Calculated properties

rev-vdW-DF2 gives the band of the bend of OH bonded to Si (mixed with the rock of CH3 bonded to C; the higher in wavenumber of 2 such; one mode per cell) at the reacting site after the step O-HfCl3* + tBuOH → O-HfCl2(OtBu)* + HCl (earlier: HfCl4 binds at O-H and loses Cl as HCl) on α-cristobalite SiO2(101) with 4.9 single silanols per nm² (1.6 nm² cell) (remark: not checked against measurements; the product may have lower forms) an infrared intensity I⊥ (per cell, field perpendicular to the surface plane) of 5.3 km/mol.